Computed values

LiNbO3-type NiO3Ti by HSE06 -> calculated smallest direct gap 4.013 eV, largest spin moment on one atom 1.683 μB [experiment: NiO3Ti (trigonal, R-3): ordered moment = 2.2 μB (for Ni, 4.2 K)]